Compound & Space group & Case & Functional & Remark & Vacuum work function [eV] \\
\hline
C54 RuAl2 & - & (001) surface plane, 11.0 Å slab & rSCAN & - & 4.60 \\
Cr2CoB2 & P4/mbm & (101) surface plane, 5.2 Å slab & r²SCAN+rVV10 & - & 4.17 \\
TaW4Mo & P21/m & (001) surface, 15.5 Å film & DFT-LDA & - & 4.18 \\
TiAuZn2 & F-43m & (110) surface plane, 4.4 Å slab & DFT-LDA & - & 4.68 \\
Ni3Cu2Al & P-3m1 & (0001) surface plane, 18.5 Å slab & BEEF-vdW & - & 5.07 \\
Li2UN2 & P-3m1 & (11-20) surface plane, 6.9 Å slab & PBEsol+D4 & - & 2.45 \\
Ru7Co & P-6m2 & (11-20) surface plane, 4.0 Å slab & DFT-LDA & - & 4.40 \\
MgPt2Zn2Ga2 & R-3m & (11-20) surface plane, 8.6 Å slab & r2SCAN meta-GGA & - & 4.52 \\
Ca3Al2Si2 & Immm & (100) surface plane, 10.2 Å slab & HSE06 hybrid DFT & - & 3.98 \\
Ta4Ga2C & - & thin film exposing the (100) face, approximately 7 Å thick, indexed in the ordered unit cell, with Nb on the outermost Ta sites & HSE06 hybrid DFT & - & 4.23 \\
HfZrCTe & P-3m1 & (11-20) surface plane, 5.2 Å slab & r2SCAN meta-GGA & - & 3.91 \\
MgYAl4 & P-3m1 & (10-10) surface plane, 9.5 Å slab & HSE06 hybrid DFT & doubtful & 3.40 \\
PdNiSn4 & P2_1/c & (010) surface plane, 10.4 Å slab & BEEF-vdW & - & 4.40 \\
W6Mo & Fmmm & (010) surface plane, 8.9 Å slab & HSE06 hybrid DFT & - & 4.91 \\
Sc4PdNi2Zn & R-3m & (10-10) surface plane, 3.9 Å slab & r2SCAN meta-GGA & - & 2.97 \\
Sc3Pt2Ag3 & P-62m & (10-10) surface, 18.8 Å film & HSE06 hybrid DFT & - & 3.63 \\